First-principles data

amorphous Al2O3 with 7.2 OH per nm², reaction butanal → butanal* (bound by its C and its O, with one of the surface's OH pulled off it and onto the C in the product's settled form), 1.11 nm² cell
functional: ωB97M-V//r²SCAN+rVV10
remark: r2SCAN+rVV10 missed its lab check on barriers; includes a surface proton's move; one patch of a glass that a learned potential made; the slab has a lower form
activation energy from the adsorbed state: 1.60 eV

Cu (110), bare, reaction C4H9S* → C4H9* + S* at a full inhibitor layer of butanethiol (bound by BuSH → C4H9S* + ½ H2; 5.6 per nm²), 1.08 nm² supercell
functional: rev-vdW-DF2//r²SCAN+rVV10
remark: r2SCAN+rVV10 missed its lab check on layers' densities and losses; other bonds change too
activation barrier: 1.16 eV

clean TiN(100), reaction C8H17S* → C8H16 + SH* at a full inhibitor layer of 1-octanethiol (bound by OctSH → C8H17S* + ½ H2; 5.6 per nm²), 1.78 nm² supercell
functional: rev-vdW-DF2//r²SCAN+rVV10
remark: r2SCAN+rVV10 missed its lab check on layers' densities and losses
activation barrier: 2.91 eV
energy change of reaction, with the products still adsorbed: 1.25 eV
reaction energy including product desorption: 1.68 eV
energy required to desorb the gaseous product: 0.43 eV

a-HfO₂ with a surface OH coverage of 6.7 per nm², reaction GeCl4 → GeCl3* + Cl*, 1.19 nm² supercell
functional: ωB97M-V//r²SCAN+rVV10
remark: r2SCAN+rVV10 missed its lab check on barriers; a higher saddle may lie on the way; a lower path may exist; one patch of a glass that a learned potential made
activation energy from the adsorbed state: 0.57 eV
transition-state energy relative to the separated reactants: -0.75 eV

Si(110):H with one Si–H bond per top-layer atom, reaction MoCl5 → MoCl4* + Cl* (opening one of the surface's Si-Si bonds), 1.25 nm² supercell
functional: HSE06-D3(BJ)//r²SCAN+rVV10
remark: r2SCAN+rVV10 missed its lab check on barriers; a higher saddle may lie on the way; a spin crossing wasn't calculated; its electronic state is in doubt; other bonds change too
activation energy from the adsorbed state: 1.11 eV

β-Si₃N₄(0001) surface with 6.0 Cl atoms and 6.0 NH groups per nm², reaction N-H* + RuCp2 → N-Ru(C5H5)* + CpH (RuCp2 = bis(cyclopentadienyl)ruthenium), 1.50 nm² supercell
functional: optB88-vdW//r²SCAN+rVV10
remark: r2SCAN+rVV10 missed its lab check on barriers; a higher saddle may lie on the way
activation energy from the adsorbed state: 4.67 eV
transition-state energy relative to the separated reactants: 4.11 eV

W (110), bare, reaction C6H5S* + H2 → PhSH + H* at a full inhibitor layer of benzenethiol (bound by PhSH → C6H5S* + ½ H2; 2.0 per nm²), 1.48 nm² supercell
functional: rev-vdW-DF2//r²SCAN+rVV10
remark: r2SCAN+rVV10 missed its lab check on layers' densities and losses; a lower path may exist; the products lie above the transition state
activation energy from the adsorbed state: 1.02 eV
transition-state energy relative to the separated reactants: 0.96 eV
max ΔE‡ from a minimum on the path: 2.02 eV

(0001)-oriented Ru with a (2×2) superstructure of hcp-bound O (one O per four surface Ru atoms), reaction HfCp(NMe2)3 → C11H22HfN3* + H* (by C-H scission, on the surface's metal atoms; HfCp(NMe2)3 = (cyclopentadienyl)tris(dimethylamido)hafnium), 1.01 nm² supercell
functional: r²SCAN+rVV10
remark: this method missed its lab check on barriers; crowded by its periodic images; the adsorbed molecule has a nearly broken bond
activation energy from the adsorbed state: 0.49 eV

Si0.5Ge0.5(100)-(2×1), with one H on each dimer atom, reaction Ge-H* + SiCl4 → Ge-SiCl3* + HCl, 1.22 nm² cell
functional: optB88-vdW//r²SCAN+rVV10
remark: r2SCAN+rVV10 missed its lab check on barriers; one random arrangement of the alloy; other bonds change too
activation energy from the adsorbed state: 1.68 eV
transition-state energy relative to the separated reactants: 1.25 eV

H-passivated 4H-SiC(0001) with one H atom per top-layer Si, reaction Si-H* + HfCp(NMe2)3 → Si-NMe2* + HfH(C5H5)(NMe2)2 (HfCp(NMe2)3 = (cyclopentadienyl)tris(dimethylamido)hafnium), 0.98 nm² supercell
functional: rev-vdW-DF2//r²SCAN+rVV10
remark: r2SCAN+rVV10 missed its lab check on barriers; on the hexagonally stacked one of this polytype's two terraces
activation energy from the adsorbed state: 2.88 eV
transition-state energy relative to the separated reactants: 2.30 eV

methylated amorphous SiO2 (a model of SiOCH), with 2.8 Si-CH3 and 1.4 OH per nm², reaction O-H* + Co(iPr-amd)2 → O-Co(iPr-amd)* + HiPr-amd (Co(iPr-amd)2 = bis(N,N'-diisopropylacetamidinato)cobalt), 1.45 nm² cell
functional: r²SCAN+rVV10
remark: this method missed its lab check on barriers; one patch of a glass that a learned potential made; the slab may have a lower form
activation energy from the adsorbed state: 0.20 eV
transition-state energy relative to the separated reactants: -0.90 eV

a-Ta₂O₅:OH (4.7 per nm²) with O-Ru(dmpd)* from the O-H* + Ru(dmpd)2 → O-Ru(dmpd)* + Hdmpd step, reaction Ru(dmpd)* + H2 → RuH(dmpd)* + H* (with that H on an atom that held the fragment), 1.27 nm² supercell
functional: HSE06-D3(BJ)//r²SCAN+rVV10
remark: not checked against measurements; a lower path may exist; an unconfirmed saddle; one patch of a glass that a learned potential made; the adsorbed and transition states count from slightly different forms of the surface; the precursor's own reaction is doubtful; the slab has a lower form
activation energy from the adsorbed state: 1.05 eV